## Fe7Ni5 (P4/mmm)
r2SCAN meta-GGA results
average volume per atom: 11 Å³ per atom

## Cu9LaMg2 (P6_3/mmc)
r2SCAN meta-GGA results
lowest antisite pair formation energy: 0.99 eV

## CdZn2Te3 (Imm2)
r2SCAN+rVV10 results
crystal density: 5.75 g/cm3
energy above the convex hull of competing phases: 6 meV/atom
energy of cohesion: 2.56 eV per atom

## CTi2Tl MAX phase(0001) slab
r2SCAN meta-GGA results
surface energy γ: 1.8 J/m^2

## Sr3Zn2Ga (C2/c)
r2SCAN meta-GGA results
magnetic moment per atom: 0.0 Bohr magnetons per atom

## Ag2CdSiS4 (Pmn21), Pd on Ag's site
the study of a defect (r2SCAN, along one configuration coordinate) results
defect Huang-Rhys factor S: 24.7
width of the acceptor-related luminescence band at room temperature: 0.39 eV

## Ba2MoO4 (I4/mmm)
r2SCAN+rVV10 results
enthalpy of formation: -2.8 eV per atom

## Co6GeO42Si11Sr12 (P1)
r2SCAN+U results
computed E_gap with SO coupling: 3.54 eV

## As4Ga2GeZn(110) slab (I-42m)
HSE06, as a correction to r2SCAN+rVV10 results
IP_HSE06: 5.27 eV
E_vac − E_CBM (HSE06, most stable face): 4.00 eV

## AlPr2Te (Cmcm)
r2SCAN meta-GGA results
bulk modulus B0: 58 GPa

## PrPdSb (P63/mmc)
r2SCAN meta-GGA results
enthalpy of formation: -1.2 eV per atom

## Li8Pb3 (R-3m)
r2SCAN meta-GGA results
G: 22 GPa
E: 52 GPa

## CaF6LuNa (Imm2)
r2SCAN meta-GGA results
bulk modulus B0: 81 GPa

## PtBiSb (P213)
r2SCAN meta-GGA results
magnetic moment per atom: 0.0 Bohr magnetons per atom

## CoNiGa2 (P4/mmm), (103) surface
r2SCAN meta-GGA results
surface energy γ: 1.6 J/m^2

## TlCuTe2 (I-42d), (110) surface
r2SCAN meta-GGA results
remark: on (110), next to Te
H2 dissociation barrier starting from the gas-phase molecule at the r2SCAN level: 1.078 eV
ETS for H2 dissociation in r2SCAN: 1.08 eV
H2 dissociated-state energy with the fragments next to each other (r2SCAN meta-GGA): 0.21 eV